Crystal & Case & Functional & Remark & net Bader charge on the lower ZrN per unit interface area [e/nm²] & net sheet charge density of the upper Cu (Bader partitioning) [e/nm²] \\
\hline
the rock-salt ZrN(001) / fcc Cu(111) junction & listed from the bottom up, matched at 8:15 surface cells, strained by up to 1.3%, close-packed rows parallel & r²SCAN & an idealized interface & 2.6 & -2.6 \\